{"compound": "Cl-terminated m-HfO2(-111) (9.2 Cl nm⁻²)", "system": "reaction Hf(CF3COO)3* + Cl* + CF3COOH(g) → Hf(CF3COO)4* + HCl(g) at a top Hf atom (originally bonded to 4 O and 3 Cl), 1.31 nm² supercell", "method": "HSE06-D3(BJ)//r2SCAN+rVV10", "remark": "not checked against measurements; includes the strain of a crowded layer; may include a rearrangement of the surface", "reaction energy of the ligand's uptake [eV]": 0.01}
{"compound": "shorted capacitor of wurtzite Al0.67Sc0.33N (0001) on Pt(111) and under Nb-ended NbN(111)", "system": "8 cation planes thick, ordered alloy with zigzag chains of the rarer cation, fcc Pt and rock-salt NbN strained to fit the film, abrupt single-domain model, polarized toward the top interface", "method": "r2SCAN+rVV10", "remark": "not checked against measurements; the top electrode is strained by up to 5.0%; a band edge is near the Fermi level in r2SCAN+rVV10, so carriers may spill into the film", "out-of-plane polarization in the film's middle as a share of the bulk's [%]": 90}
{"compound": "β-Si3N4(0001) with a mixed termination of 6.0 NH and 6.0 F per nm²", "system": "etch step (*N)2(*NH)SiF + COF2(g) → (*N)2SiF2 + *NH(COF) (COF2 breaking the Si-N back bond (to *NH)), cell area 1.50 nm²", "method": "HSE06-D3(BJ)//r2SCAN+rVV10 with a ωB97M-V cluster correction", "remark": "not checked against measurements", "adsorption energy before reaction (negative if bound) [eV]": -0.29, "reaction energy (from the separated reactants to the product) [eV]": 1.68}
{"compound": "O adatom on Si-terminated tetragonal WSi2(112) at an O precoverage of 12.1 nm⁻²", "system": "supercell area of 1.24 nm²", "method": "rev-vdW-DF2", "remark": "the surface itself rearranges; the layer rearranges into a higher form than its reference, and a lower one may exist; may include a further rebuilding of the surface", "net Bader charge on the adsorbate [e]": -1.31, "work function change on adsorption [eV]": 0.24, "highest harmonic wavenumber of the adsorbate [cm-1]": 683}
{"compound": "tungstenite (WS2)", "space_group": "P6_3/mmc, #194", "system": "C_S-V_W pair, 2H polytype, at the measured lattice, charge -2, C1 symmetry, local vibrational mode: the 3rd highest of 4", "method": "HSE06 hybrid DFT", "harmonic wavenumber [cm-1]": 544}
{"compound": "rock salt GaN with Cr on 16.7% of the cation sites", "system": "stress-free, one quasi-random Ga40Cr8N48 cell", "method": "r2SCAN+rVV10", "remark": "an electronic state is unsure", "effective coordination number of Ga": 6.0, "mean bond length of Ga [Å]": 2.103, "effective coordination number of Cr": 6.0, "mean bond length of Cr [Å]": 2.099, "effective coordination number of N": 6.0, "mean bond length of N [Å]": 2.102}
{"compound": "gaseous TiCl3(dmae)⁺", "system": "doublet, rearranged, cation of: trichloro(2-dimethylaminoethoxo)titanium", "method": "ωB97X-D3(BJ)", "shortest Ti-Cl distance [Å]": 2.149, "Ti-O distance [Å]": 1.757, "Ti-N distance [Å]": 3.907}
{"compound": "V_Ga near the HfO2/GaN(0001) interface", "system": "4.2-Å depth in GaN relative to interface 2, (000-1) (N-polar) GaN face adjoining HfO2, bonded to 4 N atoms", "method": "TASK", "remark": "one site in one model; one charge is only metastable; the defect moves or rebonds away from this site; includes a wider rearrangement of the stack; not converged with the cell's size; the same calculation in HSE06 missed its lab check", "transition level above valence band of GaN (+4/+3) [eV]": -0.03}